Simulation summary

Compound & Space group & Method & Result \\
\hline
C₆H₆BrNO₂ & P2₁/c & r2SCAN + spin-orbit coupling & VB spin splitting 0.00 meV; spin-splitting coefficient α_VB 0.00 eV Å; conduction-band spin splitting 0.00 meV; k-linear conduction-band spin-splitting coefficient 0.00 eV Å \\
InK₃O₉W₂ & P3̄m1 & r2SCAN + spin-orbit coupling & VB spin splitting 0.00 meV; spin-splitting coefficient α_VB 0.00 eV Å; Δ_SO (conduction band) 0.45 eV; conduction-band spin splitting 0.00 meV; k-linear conduction-band spin-splitting coefficient 0.00 eV Å \\
CaCdF4 & P4/mmm & r2SCAN + spin-orbit coupling & VB spin splitting 0.00 meV; spin-splitting coefficient α_VB 0.00 eV Å; conduction-band spin splitting 0.00 meV; k-linear conduction-band spin-splitting coefficient 0.00 eV Å \\
Br₄HgZr₂ & C2/m & r2SCAN + spin-orbit coupling & VB spin splitting 0.00 meV; spin-splitting coefficient α_VB 0.00 eV Å; conduction-band spin splitting 0.00 meV; k-linear conduction-band spin-splitting coefficient 0.00 eV Å \\
ordered Cs₀.₈Rb₀.₂Cl & I4/mmm & r2SCAN + spin-orbit coupling & VB spin splitting 0.00 meV; spin-splitting coefficient α_VB 0.00 eV Å; conduction-band spin splitting 0.00 meV; k-linear conduction-band spin-splitting coefficient 0.00 eV Å \\
AlCdO₄Rh & P4₁22 & r2SCAN + spin-orbit coupling & VB spin splitting 100 meV; conduction-band spin splitting 0.00 meV \\
BaGeO₂S & Cmcm & r2SCAN + spin-orbit coupling & VB spin splitting 0.00 meV; spin-splitting coefficient α_VB 0.00 eV Å; conduction-band spin splitting 0.00 meV; k-linear conduction-band spin-splitting coefficient 0.00 eV Å \\
CaP2 & P21/c & r2SCAN + spin-orbit coupling & VB spin splitting 0.00 meV; spin-splitting coefficient α_VB 0.00 eV Å; conduction-band spin splitting 0.00 meV; k-linear conduction-band spin-splitting coefficient 0.00 eV Å \\
O₅TaV & P4/n & r2SCAN + spin-orbit coupling & VB spin splitting 0.00 meV; spin-splitting coefficient α_VB 0.00 eV Å; conduction-band spin splitting 0.00 meV; k-linear conduction-band spin-splitting coefficient 0.00 eV Å \\
MoO₃ & P6₃/m & r2SCAN + spin-orbit coupling & VB spin splitting 0.00 meV; spin-splitting coefficient α_VB 0.00 eV Å; conduction-band spin splitting 0.00 meV; k-linear conduction-band spin-splitting coefficient 0.00 eV Å \\
C₂H₇NaO₄S₂ & Pna2₁ & r2SCAN + spin-orbit coupling & VB spin splitting 0.00 meV; conduction-band spin splitting 0.00 meV \\
C₁₂H₁₀N₂O & Pc & r2SCAN + spin-orbit coupling & VB spin splitting 0.00 meV; conduction-band spin splitting 0.00 meV \\